Calculated properties

When B2 RhAl (Pm-3m) is calculated with r²SCAN+D3(BJ)-ATM, the density of states within about 0.4 eV of the Fermi energy is 0.302 states/eV per atom.

When molybdenum-site titanium in A15 Mo3Al (substitution level 1/24) is calculated with DFT-HSE06, the density of states within about 0.4 eV of the Fermi energy is 0.325 states/eV per atom.

When TaNiP (Pnma) is calculated with DFT-PBEsol, the density of states within about 0.4 eV of the Fermi energy is 0.349 states/eV per atom.

When Fe substituting for Mo (next to 4 Se and 2 Te) in TaMoSe3Te (Pmm2) (12.5% Fe) is calculated with DFT-r2SCAN (remark: doubtful: the cells may be in different spin or electronic states, so their differences needn't come from the stated change), the density of states within about 0.4 eV of the Fermi energy is 0.403 states/eV per atom.

We ran rVV10 on N substituting for S (site 1 of 3) in NbW3S3Se5 (P3m1) (1 in 9) and found that its density of states within about 0.4 eV of the Fermi energy is 0.344 states/eV per atom.

When Mg5AgIn4 (P4/mmm) is calculated with DFT (LDA) (remark: doubtful), the density of states within about 0.4 eV of the Fermi energy is 0.343 states/eV per atom.

We ran r²SCAN+SOC on Ba substituting for La in LaPdSi (P213) (12.5% Ba) and found that its density of states within about 0.4 eV of the Fermi energy is 0.509 states/eV per atom.

When C15 ZrMo2 is calculated with DFT-r2SCAN, the density of states within about 0.4 eV of the Fermi energy is 0.572 states/eV per atom.

We ran r²SCAN+SOC on tantalum-site hafnium (site 2 of 4) in Ta4WTiC6 (P3m1) (substitution level 1/16) and found that its density of states within about 0.4 eV of the Fermi energy is 0.300 states/eV per atom.

We ran DFT-r2SCAN on gallium-site zinc in Mg2Ir5GaB2 (P4/mbm) (substitution level 1/4) and found that its density of states within about 0.4 eV of the Fermi energy is 0.285 states/eV per atom.

We ran WC on Mg3IrCu2 (P-3m1) and found that its density of states within about 0.4 eV of the Fermi energy is 0.318 states/eV per atom.

When FeCo2Pt (P4/mmm) is calculated with r²SCAN+rVV10, the density of states within about 0.4 eV of the Fermi energy is 0.704 states/eV per atom, the spin polarization P close to the Fermi level is -66.06 % and the max. atomic spin moment ms is 3.160 μB.

We ran r²SCAN+rVV10 on rhodium-site gold in Mg2RhAl3 (R-3m) (substitution level 1/4) (remark: doubtful) and found that its density of states within about 0.4 eV of the Fermi energy is 0.323 states/eV per atom.

When Ag4Al3 (Cm) is calculated with DFT-HSE06, the density of states within about 0.4 eV of the Fermi energy is 0.238 states/eV per atom.

We ran optB88-vdW on Co3Pt2Ni3 (P-4m2) and found that its density of states within about 0.4 eV of the Fermi energy is 1.297 states/eV per atom, its spin polarization P close to the Fermi level is -55.75 % and its max. atomic spin moment ms is 1.767 μB.

We ran DFT-PBEsol on Bi substituting for Ru in KScRu2O6 (Imm2) (1 in 6) (remark: doubtful) and found that its density of states within about 0.4 eV of the Fermi energy is 0.542 states/eV per atom, its spin polarization P close to the Fermi level is 1.64 %, its total spin magnetic moment of the cell is 4.054 μB and its max. atomic spin moment ms is 0.992 μB.

When nitrogen-site chlorine (next to 3 Mo and 3 V) in V3Mo5N8 (P-3m1) (substitution level 1/16) is calculated with DFT (LDA), the density of states within about 0.4 eV of the Fermi energy is 0.456 states/eV per atom.

We ran TM on a neutral vacant magnesium site in Ca5Mg (P4/mmm) (supercell of 24 atoms) and found that its density of states within about 0.4 eV of the Fermi energy is 1.120 states/eV per atom.

We ran DFT-HSE06 on HfTa5C6 (P-3m1) and found that its density of states within about 0.4 eV of the Fermi energy is 0.253 states/eV per atom.

We ran DFT (LDA) on a neutral Ta vacancy (next to 6 Mo and 8 Ta) in Ta3Mo2 (R-3m) (35-atom cell) and found that its density of states within about 0.4 eV of the Fermi energy is 0.854 states/eV per atom.

When Ta substituting for Sc in Sc2C (P-3m1) (1 in 18) is calculated with DFT-HSE06, the density of states within about 0.4 eV of the Fermi energy is 0.571 states/eV per atom.

When RuIr3 (Pm-3m) is calculated with r²SCAN+SOC, the density of states within about 0.4 eV of the Fermi energy is 0.871 states/eV per atom.

When carbon-site boron in Mg2Sc6C (Fm-3m) (substitution level 1/4) is calculated with TM, the density of states within about 0.4 eV of the Fermi energy is 1.091 states/eV per atom.

When a neutral silicon-on-indium antisite in Ca3CuIn3Si2 (P31m) (supercell of 27 atoms) is calculated with DFT (LDA), the density of states within about 0.4 eV of the Fermi energy is 0.310 states/eV per atom.

When Al4Zr2C5 (R-3m) is calculated with r²SCAN+D3(BJ)-ATM, the density of states within about 0.4 eV of the Fermi energy is 0.150 states/eV per atom.

We ran r²SCAN+rVV10 on fcc ruthenium metal and found that its density of states within about 0.4 eV of the Fermi energy is 1.002 states/eV per atom.

When sulfur-site nitrogen in AuAg2S2 (I4/mmm) (substitution level 1/10) is calculated with DFT (LDA), the density of states within about 0.4 eV of the Fermi energy is 0.261 states/eV per atom.

We ran DFT-PBEsol on a neutral Ga vacancy in Ir7Ga (Fm-3m) (32-atom cell) (remark: doubtful) and found that its density of states within about 0.4 eV of the Fermi energy is 0.842 states/eV per atom.

We ran DFT-PBEsol on TaNbRu3Co3 (P-4m2) and found that its density of states within about 0.4 eV of the Fermi energy is 1.114 states/eV per atom.

We ran DFT-HSE06 on a neutral Ga-on-Pt antisite in Mg3Pt2PdGa3 (P31m) (27-atom cell) and found that its density of states within about 0.4 eV of the Fermi energy is 0.291 states/eV per atom.

When TaIrAl2 (P4/mmm) is calculated with DFT (LDA), the density of states within about 0.4 eV of the Fermi energy is 0.272 states/eV per atom.

When ruthenium-site chromium in TaRuP (Pnma) (substitution level 1/8) is calculated with OFR2, the density of states within about 0.4 eV of the Fermi energy is 0.462 states/eV per atom.